Computed values

1. VNbO4 (P21/c, no. 14): r²SCAN+U electron effective mass at 38° from the normal to the bc plane 6.6 m₀, me* along b 7.6 m₀, electron effective mass along a direction 38° from [001] 16 m₀
2. Ac3LaRb4S8 (R-3m, no. 166): r²SCAN+rVV10 volume per atom 32.0 Å3/atom
3. stranskiite (CuZn2As2O8): HSE06 hybrid DFT calculated band gap 4.08 eV
4. Y2GdN3 (P-3m1, no. 164): r2SCAN meta-GGA net magnetic moment μ 1.17 μB per atom
5. Sc6Ge2BiSe3 (C2/m, no. 12): r2SCAN meta-GGA real part of the relative permittivity at 633 nm 5.5, optical dielectric constant (imaginary part, 633 nm) 14
6. SrAl2B28 (P1): r2SCAN meta-GGA per-atom electron population of the occupied Al(3p) states 1.3, normalized first moment of the occupied Al 3p projected density of states about the VBM -7.40 eV, per-atom electron population of the occupied B(2p) states 2.4, normalized first moment of the occupied B 2p projected density of states about the VBM -4.75 eV
7. GaRhTa (P-62m, no. 189): r2SCAN meta-GGA reflectance at 450 nm 55 %, reflectance at 550 nm 55 %, reflectance at 633 nm 56 %, reflectance at 650 nm 56 %
8. RhMgLaGe2 (I-4m2, no. 119): r2SCAN meta-GGA shortest Ge–Ge distance 2.55 angstrom, minimum Mg–Ge interatomic distance 2.60 angstrom, minimum Rh–Ge interatomic distance 2.60 angstrom, minimum La–Ge interatomic distance 3.24 angstrom